Calculated properties

Calculations on substitutional carbon on the arsenic site (C$_{\mathrm{As}}$) in gallium arsenide GaAs (tetrahedral T$_d$ center with net charge -1) with RPBE at r²SCAN's lattice yield a C–Ga separation averaged over 4 neighbours of the defect's carbon atom (64-site supercell, single-k-point sampling) of 2.050 Å.